DFT results

* TiNb15 (Pm-3m): PBEsol mean density of states in a window of roughly ±0.4 eV centred on EF 1.456 states/eV per atom